Calculated properties

With MACE-MPA-0 (machine-learned potential), we obtain for GaAlO₃ (#31) ((001)-plane biaxial strain: -0.5%) a volume per atom of 14.8 Å3/atom. Calculations on WMoPt₃Al₇ (#149) ((11-20)-plane biaxial strain: -4.5%) with DFT (r2SCAN) yield a volume per atom of 14.4 Å3/atom. With DFT-PBE, we obtain for CsCrP₂Se₇ (#5) (+0.5% uniaxial deformation along [100]) a volume per atom of 31.9 Å3/atom. With RPBE, we obtain for SiCO4 (Cc) a volume per atom of 10.8 Å3/atom.